| Compound | Symmetry | System | Method | Remark | Result |
|---|---|---|---|---|---|
| monoclinic hafnia | P21/c, #14 | Au interstitial, charge +2, spin 1/2, about Ci symmetry, nucleus: O with 1 Au at 2.09 Å and 3 Hf at 2.13 to 2.26 Å, 2.09 Å from the atom with the most spin, mean of 2 alike | DD-PBE0 on HSE06 geometries | this charge is never the stable one | isotropic ¹⁷O hyperfine coupling a -37.6 MHz; axial ¹⁷O hyperfine coupling b (A∥ = a + 2b) -23.9 MHz; quadrupole coupling eQVzz/h of ¹⁷O -5.34 MHz; net spin on the atom (in its Voronoi cell) 0.136 electrons |
| α-quartz silicon dioxide | P3221, #154 | Ga on the Si site, charge +1, spin 1, about C1 symmetry, nucleus: O with 2 Si at 1.59 to 1.64 Å, 2.48 Å from the atom with the most spin | PBEsol on HSE06 geometries | HSE06, which gave the structure, may spread the hole too far | isotropic ¹⁷O hyperfine coupling a -1.43 MHz; axial ¹⁷O hyperfine coupling b (A∥ = a + 2b) -10.6 MHz; net spin on the atom (in its Voronoi cell) 0.131 electrons |
| θ-Al2O3 | C2/m | N on O's site, charge 0, spin 1/2, on the O site with 3 Al at a mean 1.79 Å, about Cs symmetry, nucleus: O with 3 Al at 1.75 to 1.87 Å, 2.85 Å from the atom with the most spin, mean of 2 alike | PBEsol on HSE06 geometries | - | isotropic ¹⁷O hyperfine coupling a -1.15 MHz; axial ¹⁷O hyperfine coupling b (A∥ = a + 2b) -2.74 MHz; quadrupole coupling eQVzz/h of ¹⁷O 2.69 MHz; net spin on the atom (in its Voronoi cell) 0.015 electrons |